formula, system, method, remark, result
β-Si3N4(0001) with surface densities of 6.0 nm⁻² for NH2 and 6.0 nm⁻² for NH, "recoil ejection of NH2 from the surface, kick along the outward normal to the group NH2 as a whole, which has 1 N-Si bond to the surface and whose N lies 0.86 Å below the highest atom, 1.50 nm² cell at 0 K", PBEsol on r²SCAN geometries, not checked against measurements, frozen-atom removal energy (to take neutral NH2 far away with every atom frozen) 5.15 eV
F-modified Si(100) (16.9 F atoms/nm² added to the clean p(2×2) buckled-dimer surface), "recoil ejection of SiF3 from the surface, kick along the outward normal to the group SiF3 as a whole, which has 1 Si-Si bond to the surface and whose Si lies 0.67 Å below the highest atom, 1.18 nm² cell at 0 K", RPBE on r²SCAN geometries, the same calculation in r2SCAN missed its lab check on differences between elements' cohesive energies, frozen-atom removal energy (to take neutral SiF3 far away with every atom frozen) 2.02 eV
"fluorinated α-Al2O3(0001), with 5.1 terminal F and 5.1 bridging F per nm²", "recoil ejection of AlF from the surface, kick along the outward normal to the group AlF as a whole, which has 2 Al-O and 1 Al-F bonds to the surface and whose Al lies 1.61 Å below the highest atom, 1.37 nm² cell at 0 K", RPBE on r²SCAN geometries, not checked against measurements, frozen-atom removal energy (to take neutral AlF far away with every atom frozen) 9.42 eV
"initially bare TiN(100), then modified (added Cl: 1.4 per nm²)", "recoil ejection of Cl from the surface, kick along the outward normal to the Cl atom, which has 1 Cl-Ti bond to the surface and is outermost, 0.71 nm² cell at 0 K", RPBE on r²SCAN geometries, not checked against measurements, frozen-atom removal energy (to take neutral Cl far away with every atom frozen) 4.12 eV
Cu(110) without adsorbates, "recoil ejection of Cu from the surface, kick 25° from the outward normal at a random open azimuth to the Cu atom, which has 7 Cu-Cu bonds to the surface and is outermost, 0.72 nm² cell at 0 K", r²SCAN+rVV10 on r²SCAN geometries, the same calculation in r2SCAN missed its lab check on differences between elements' cohesive energies, frozen-atom removal energy (to take neutral Cu far away with every atom frozen) 4.48 eV
H-terminated Si0.5Ge0.5(100)-(2×1) (one H per dimer atom) after addition of 4.9 HCl per nm², "recoil ejection of GeH2 from the surface, kick along the outward normal to the group GeH2 as a whole, which has 1 Ge-Si and 1 Ge-Ge bonds to the surface and whose Ge lies 3.36 Å below the highest atom, 1.22 nm² cell at 0 K", HSE06 on r²SCAN geometries, not checked against measurements, frozen-atom removal energy (to take neutral GeH2 far away with every atom frozen) 4.36 eV
"amorphous HfO2 with 6.7 OH per nm², then modified (OH replaced by F: 0.8 per nm²)", "recoil ejection of HfF from the surface, kick along the outward normal to the group HfF as a whole, which has 6 Hf-O bonds to the surface and whose Hf lies 1.67 Å below the highest atom, 1.19 nm² cell at 0 K", r²SCAN+rVV10 on r²SCAN geometries, not checked against measurements; a learned potential made the glass, frozen-atom removal energy (to take neutral HfF far away with every atom frozen) 20.67 eV
rearranged form of amorphous InGaZnO4 with OH, "recoil ejection of OH from the surface, kick along the outward normal to the group OH as a whole, which has 1 O-Ga bond to the surface and whose O lies 1.33 Å below the highest atom, 1.16 nm² cell at 0 K", r²SCAN, not checked against measurements; a learned potential made the glass, frozen-atom removal energy (to take neutral OH far away with every atom frozen) 4.59 eV
"α-quartz SiO2(0001) with 9.7 geminal silanols per nm², then modified (added HCl: 0.7 per nm²)", "recoil ejection of HCl from the surface, kick along the outward normal to the group HCl as a whole, which has no covalent bonds to the surface and whose Cl is outermost, 1.44 nm² cell at 0 K", r²SCAN, not checked against measurements, frozen-atom removal energy (to take neutral HCl far away with every atom frozen) 0.55 eV
bare zinc-blende ZnS(110), "recoil ejection of S from the surface, kick along the outward normal to the S atom, which has 3 S-Zn bonds to the surface and lies 0.01 Å below the highest atom, 1.22 nm² cell at 0 K", PBEsol on r²SCAN geometries, not checked against measurements, frozen-atom removal energy (to take neutral S far away with every atom frozen) 6.88 eV